DFT (PBE) gives LaScO3 (I4/mcm) an average electron effective mass of 0.81 m0. DFT (PBE) gives Sc2Ti2O7 (C2/m) (ε_biax = +1.5% in the (010) plane) an average electron effective mass of 3.14 m0.